Simulation summary

[PBEsol] CoCrFePb [No. 216]: electronic density of states near the Fermi level (within about 0.2 eV) = 0.888 states/eV per atom, mean magnitude of the group velocity on the Fermi surface = 1.498 10⁵ m/s, near-EF spin polarization = 85.07 %, G_VRH = 40.59 GPa, polycrystalline Young's modulus (Hill) = 113.2 GPa, elastic stiffness coefficient c11 = 197.6 GPa
[BEEF-vdW] IrNb2Ru5 [No. 38]: electronic density of states near the Fermi level (within about 0.2 eV) = 1.345 states/eV per atom
[r²SCAN] Au3RhV4 [No. 139], in the Ta4RhAu3 lattice (remark: doubtful: the cells may be in different spin or electronic states, so their differences needn't come from the stated change): electronic density of states near the Fermi level (within about 0.2 eV) = 0.798 states/eV per atom
[MS0] Hf4RhAg [P4/mmm]: electronic density of states near the Fermi level (within about 0.2 eV) = 0.522 states/eV per atom
[PBEsol] chromium tetraboride (CrB4) [No. 71], -1.6% biaxial strain parallel to (001): electronic density of states near the Fermi level (within about 0.2 eV) = 0.083 states/eV per atom, strain energy = 8.161 meV/atom, mean in-plane stress σ∥ (positive = tensile) = -11.72 GPa
[optPBE-vdW] AuCaCuLa [No. 156]: electronic density of states near the Fermi level (within about 0.2 eV) = 0.948 states/eV per atom, mean magnitude of the group velocity on the Fermi surface = 2.651 10⁵ m/s
[LDA] In4N3P [No. 156]: electronic density of states near the Fermi level (within about 0.2 eV) = 0.100 states/eV per atom
[rVV10] FRuSe [No. 156], in the RuSF lattice: electronic density of states near the Fermi level (within about 0.2 eV) = 0.838 states/eV per atom, mean magnitude of the group velocity on the Fermi surface = 1.245 10⁵ m/s, near-EF spin polarization = -97.00 %, max. atomic spin moment ms = 0.858 Bohr magnetons
[MGGAC] ordered RuGa0.5Al0.5 [No. 225], in the Co2GaAl lattice: electronic density of states near the Fermi level (within about 0.2 eV) = 0.634 states/eV per atom, mean magnitude of the group velocity on the Fermi surface = 6.079 10⁵ m/s
[PBEsol] GeInLa [No. 12]: electronic density of states near the Fermi level (within about 0.2 eV) = 0.506 states/eV per atom, G_VRH = 33.99 GPa, polycrystalline Young's modulus (Hill) = 86.63 GPa, Drude ħω_p (rms average over x, y and z) = 2.584 eV, direction-averaged ρλ = 34.67 10⁻¹⁶ Ω m², Poisson's ratio (Hill) = 0.274
[LDA] ordered RuGe0.5Sn0.5 [No. 123]: electronic density of states near the Fermi level (within about 0.2 eV) = 0.224 states/eV per atom, mean magnitude of the group velocity on the Fermi surface = 6.078 10⁵ m/s
[LDA] Pd3AuZn4 [P4/mmm]: electronic density of states near the Fermi level (within about 0.2 eV) = 0.238 states/eV per atom
[HSE06] ordered Hf0.5Ti1.5Pd [No. 99]: electronic density of states near the Fermi level (within about 0.2 eV) = 0.507 states/eV per atom
[HSE06] RuTi2 [No. 123]: electronic density of states near the Fermi level (within about 0.2 eV) = 0.580 states/eV per atom
[LDA] AlHfTa [No. 46]: electronic density of states near the Fermi level (within about 0.2 eV) = 0.508 states/eV per atom
[r²SCAN] PtSi2 [No. 225]: electronic density of states near the Fermi level (within about 0.2 eV) = 0.223 states/eV per atom
[LDA] Ir2MoTi3 [No. 65], +1% biaxial strain parallel to (001): electronic density of states near the Fermi level (within about 0.2 eV) = 0.403 states/eV per atom, strain energy = 3.008 meV/atom, mean in-plane stress σ∥ (positive = tensile) = 3.597 GPa
[mBEEF] LaSc [No. 129]: electronic density of states near the Fermi level (within about 0.2 eV) = 1.607 states/eV per atom
[PBEsol] CoGeV [No. 194], -2.4% biaxial strain parallel to (0001) (remark: doubtful: the average over energy may be far from the value at the Fermi level itself, and can even change the other way): electronic density of states near the Fermi level (within about 0.2 eV) = 1.032 states/eV per atom
[PBEsol] iron tetranitride (FeN4) [No. 2], (001) in-plane biaxial strain of -3%, no out-of-plane cell relaxation: electronic density of states near the Fermi level (within about 0.2 eV) = 0.323 states/eV per atom, near-EF spin polarization = -44.70 %, max. atomic spin moment ms = 0.122 Bohr magnetons, strain energy = 33.47 meV/atom, mean in-plane stress σ∥ (positive = tensile) = -26.45 GPa
[PBEsol] B2 RuTi, shear strain of +2.25% between the [001] and [110] directions: electronic density of states near the Fermi level (within about 0.2 eV) = 0.252 states/eV per atom, mean magnitude of the group velocity on the Fermi surface = 7.334 10⁵ m/s, strain energy = 2.006 meV/atom, shearing stress (τ) = 2.045 GPa
[PBEsol] Lu2ZnSb [Amm2]: electronic density of states near the Fermi level (within about 0.2 eV) = 0.606 states/eV per atom, mean magnitude of the group velocity on the Fermi surface = 3.896 10⁵ m/s, G_VRH = 43.19 GPa, polycrystalline Young's modulus (Hill) = 109.4 GPa, Drude ħω_p (rms average over x, y and z) = 3.420 eV, direction-averaged ρλ = 18.20 10⁻¹⁶ Ω m²
[WC] IrMnRhSn [No. 47], in the MnCoIrSn lattice: electronic density of states near the Fermi level (within about 0.2 eV) = 0.639 states/eV per atom, mean magnitude of the group velocity on the Fermi surface = 3.379 10⁵ m/s, near-EF spin polarization = 31.45 %, max. atomic spin moment ms = 3.473 Bohr magnetons
[MS-B86bl] C3TiZr2 [No. 71]: electronic density of states near the Fermi level (within about 0.2 eV) = 0.144 states/eV per atom